elemental iron (No. 139), (100)-plane biaxial strain: -1%
functional: PBEsol
density of states N(E) averaged over approximately E_F ± 0.4 eV: 1.291 states/eV per atom
maximum spin magnetic moment on a single atom: 1.397 μB
observed: unstrained Fe (γ, Fm-3m): ordered moment = 0.7 μB (for Fe, neutron diffraction)

GaIn2P3 (I-4m2)
functional: PBEsol
ΔH_f: -0.24 eV/atom